Calculated properties

* In₃Ga₂PSb₄(100) surface (space group Imm2, No. 44), slab thickness = 6.6 Å: DFT-HSE06 (remark: doubtful: it includes the strain energy of another functional's geometry) surface formation energy 0.47 J/m^2
* La-Sc-Ga compound LaScGa₂ (space group Fm3̄m, No. 225), (110) surface, slab thickness = 10.0 Å: HISS (remark: doubtful: it includes the strain energy of another functional's geometry) surface formation energy 0.98 J/m^2
* hafnium titanium antimonide HfTi₂Sb (space group Cmcm, No. 63), (001) surface, slab thickness = 7.8 Å: DFT-r2SCAN surface formation energy 1.88 J/m^2
* Cs3AuO (space group P63/mmc), (10-10) surface, 6.7 Å film: DFT-PBEsol surface formation energy 0.09 J/m^2
* titanium palladium nitride Ti₂PdN (space group R3̄m, No. 166), (112̄0) surface, slab thickness = 7.3 Å: MACE-MPA-0 (machine-learned potential) surface formation energy 1.90 J/m^2
* Mg3IrAu2 (space group P4/mmm), (110) surface, 8.8 Å film: MS0 (remark: doubtful: it includes the strain energy of another functional's geometry) surface formation energy 1.36 J/m^2
* VWGeSi₃(110) surface (space group P4mm, No. 99), slab thickness = 6.8 Å: DFT-HSE06 (remark: doubtful: it includes the strain energy of another functional's geometry) surface formation energy 2.36 J/m^2
* ytterbium platinum germanide YbPtGe (space group Pnma, No. 62), (001) surface, slab thickness = 3.7 Å: DFT-r2SCAN surface formation energy 1.24 J/m^2
* zirconium nickel silicide Zr₂NiSi₂ (space group C2/m, No. 12), (010) surface, slab thickness = 3.9 Å: DFT-HSE06 (remark: doubtful: it includes the strain energy of another functional's geometry) surface formation energy 2.40 J/m^2
* In4AlN5 (space group I-4m2), (100) surface, 5.1 Å film: MACE-MPA-0 (machine-learned potential) (remark: doubtful: the cells may differ in a second way, such as a distortion that only some of them made, so their differences needn't come from the stated change) surface formation energy 1.49 J/m^2
* Co-Pt compound CoPt (space group R3m, No. 160), (112̄0) surface, slab thickness = 6.7 Å: BEEF-vdW (remark: doubtful: it includes the strain energy of another functional's geometry) surface formation energy 1.91 J/m^2
* titanium gallium carbide Ti₃GaC (space group P4/mbm, No. 127), (100) surface, slab thickness = 5.8 Å: HISS (remark: doubtful: it includes the strain energy of another functional's geometry) surface formation energy 2.42 J/m^2
* Ag-Cu-In compound Ag₄CuIn (space group P3m1, No. 156), (112̄0) surface, slab thickness = 7.3 Å: DFT-r2SCAN surface formation energy 0.74 J/m^2
* Mg-Sc-Pd-Sn compound MgSc₂Pd₄Sn (space group R3̄m, No. 166), (112̄0) surface, slab thickness = 9.1 Å: DFT-r2SCAN surface formation energy 1.23 J/m^2
* Hf4TiC5 (space group I4/m), (100) surface, 14.4 Å film: DFT-r2SCAN surface formation energy 2.56 J/m^2
* Mg-Y-Au compound MgYAu₂ (space group P6₃/mmc, No. 194), (101̄0) surface, slab thickness = 12.0 Å: DFT-PBEsol surface formation energy 1.51 J/m^2
* Sc-W compound ScW (space group P4/nmm, No. 129), (110) surface, slab thickness = 9.1 Å: HISS (remark: doubtful: it includes the strain energy of another functional's geometry) surface formation energy 1.96 J/m^2
* Pd-Au-Ni-Sn compound PdAuNiSn₂ (space group P3m1, No. 156), (112̄0) surface, slab thickness = 4.4 Å: DFT (LDA) (remark: doubtful: it includes the strain energy of another functional's geometry) surface formation energy 1.19 J/m^2
* In₃Al₂As₄Sb(100) surface (space group Imm2, No. 44), slab thickness = 8.5 Å: DFT-r2SCAN surface formation energy 0.60 J/m^2
* barium zincate(100) surface (space group Pnma, No. 62), slab thickness = 6.0 Å: DFT-PBEsol surface formation energy 0.81 J/m^2
* Rh2ZnIn5 (space group P42/m), (001) surface, 3.6 Å film: PET-OMAD-S (machine-learned potential) surface formation energy 1.31 J/m^2
* cadmium oxide(001) surface (space group Fm3̄m, No. 225), slab thickness = 7.1 Å: DFT-PBEsol surface formation energy 0.68 J/m^2 [experimental value: CdO (Fm-3m): mean surface energy 0.5 J/m² (rough surface enthalpy from heat of dissolution of powder, heat of solution calorimetry)]
* calcium indium nitride Ca₃InN₃ (space group P6₃/m, No. 176), (0001) surface, slab thickness = 7.5 Å: DFT-PBEsol surface formation energy 0.60 J/m^2
* BaPt2Zn4 (space group P42/mnm), (100) surface, 11.8 Å film: DFT-HSE06 (remark: doubtful: it includes the strain energy of another functional's geometry) surface formation energy 1.14 J/m^2
* strontium zinc oxide(101̄0) surface (space group P3₁21, No. 152), slab thickness = 11.4 Å: r²SCAN+D3(BJ) surface formation energy 1.25 J/m^2
* indium sulfide In₅S₇ (space group C2/m, No. 12), (110) surface, slab thickness = 7.2 Å: MS-B86bl (remark: doubtful: it includes the strain energy of another functional's geometry) surface formation energy 0.25 J/m^2
* hafnium iridium germanide HfIrGe (space group P6₃mc, No. 186), (101̄0) surface, slab thickness = 11.0 Å: r²SCAN+SOC (remark: doubtful: it includes the strain energy of another functional's geometry) surface formation energy 1.98 J/m^2
* D019 Fe₃Ga(101̄0) surface, slab thickness = 4.4 Å: DFT-PBEsol surface formation energy 1.97 J/m^2
* LaCu2SnSb (space group P4/nmm), (110) surface, 4.4 Å film: DFT-r2SCAN (remark: doubtful: the cells may differ in a second way, such as a distortion that only some of them made, so their differences needn't come from the stated change) surface formation energy 0.84 J/m^2
* francium rubidium hydride FrRb₄H₅ (space group Immm, No. 71), (100) surface, slab thickness = 8.5 Å: DFT-r2SCAN surface formation energy 0.25 J/m^2
* lanthanum nickel silicide La₃Ni₄Si₂ (space group C2/m, No. 12), (010) surface, slab thickness = 8.0 Å: DFT-PBEsol surface formation energy 1.51 J/m^2
* Ni4Au3 (space group I4/mmm), (100) surface, 4.1 Å film: DFT-PBEsol surface formation energy 1.81 J/m^2